1. Pt2Cu3 in C2/m, no. 12, neutral interstitial boron, 30-atom cell: optB88-vdW density of states within about 0.4 eV of the Fermi level 0.512 states/eV per atom
2. Ca3LaSn12 in P4/mmm, neutral La-on-Ca antisite (site 1 of 2), 32-atom cell: vdW-DF2 density of states within about 0.4 eV of the Fermi level 0.479 states/eV per atom
3. MgMoRh2 in P4/mmm, no. 123, indium-for-magnesium substitution, 1 in 8: GAM density of states within about 0.4 eV of the Fermi level 0.702 states/eV per atom
4. Pd2AgCu5 in I4/mmm: r²SCAN+D3(BJ)-ATM density of states within about 0.4 eV of the Fermi level 0.314 states/eV per atom
5. Au6CuIn3 in R-3, no. 148: vdW-DF-cx density of states within about 0.4 eV of the Fermi level 0.306 states/eV per atom
6. VMo2CrN4 in P3m1: vdW-DF2 density of states within about 0.4 eV of the Fermi level 0.430 states/eV per atom
7. Rh2In9 in P21/c, Co substituting for Rh, 1 in 8: r2SCAN density of states within about 0.4 eV of the Fermi level 0.322 states/eV per atom
8. HfZrPtTe6 in P3m1, no. 156, neutral tellurium vacancy (site 2 of 6), 36-atom cell: rVV10 (remark: doubtful: the average over energy may be far from the value at the Fermi level itself, and can even change the other way) density of states within about 0.4 eV of the Fermi level 0.402 states/eV per atom